Simulation summary

| compound | space group | functional | result |
|---|---|---|---|
| cubic PdNiIn₂ | Fm-3m, cubic | PBEsol+SOC | near-Fermi-level density of states (DOS, window half-width ≈ 0.2 eV) 0.404 states/eV per atom |
| Ga3Al2N3P2 | R3m | HSE06 | near-Fermi-level density of states (DOS, window half-width ≈ 0.2 eV) 0.029 states/eV per atom |
| Pd5Hg | Cmmm | PBEsol | B0 184 GPa |
| rhombohedral Co₄P₄SeS₃ | R3, rhombohedral | MACE-MPA-0+D3(BJ) (machine-learned potential) | mean atomic volume 13 A^3/atom |